Calculated properties

Calculations on the reaction CH3CH2OH* → CH2CH2OH* + H* on Ru(0001) precovered with 2.0 CH2CHCHCH2 per nm² (1.02 nm² cell) with rev-vdW-DF2 (remark: this method missed its lab check on clean surfaces' barriers; it binds differently on the clean surface) yield a ΔETS relative to the clean surface (gas-phase reference for both) of 0.41 eV.